Computed values

Sr₂CaSe₃ in P3̄m1, no. 164
functional: LDA
formation energy from the elements: -2.1 eV per atom

IrNiSn₄ in P4/mmm, no. 123
functional: r2SCAN
formation energy from the elements: -0.2 eV per atom

LaPtSb in P3m1, no. 156
functional: BEEF-vdW
formation energy from the elements: -1.2 eV per atom

In₄N₂PAs in Pmm2, no. 25
functional: HSE06
remark: doubtful: it includes the strain energy of another functional's geometry
formation energy from the elements: 0.1 eV per atom

Co₃InAl₂ in P4/mmm, no. 123
functional: MACE-MPA-0 (machine-learned potential)
formation energy from the elements: -0.3 eV per atom

Au3Pd2 in Immm
functional: PBEsol
formation energy from the elements: -0.1 eV per atom

CsAcTeSe in R3m, no. 160
functional: r2SCAN
formation energy from the elements: -1.9 eV per atom

NbNiGe in P4/nmm, no. 129
functional: r2SCAN
formation energy from the elements: -0.5 eV per atom

SrLuAuS₃ in Cmcm, no. 63
functional: HSE06
formation energy from the elements: -1.7 eV per atom

Na₂PdO₃ in C2/m, no. 12
functional: PBEsol
formation energy from the elements: -1.1 eV per atom

Dion–Jacobson layered perovskite CsSr₂Nb₃O₁₀
functional: r2SCAN+D3(BJ)-ATM
formation energy from the elements: -3.1 eV per atom

ordered Mg₀.₆Hg₀.₄Te in R3m, no. 160
functional: r2SCAN+SOC
remark: doubtful: it includes the strain energy of another functional's geometry
formation energy from the elements: -0.7 eV per atom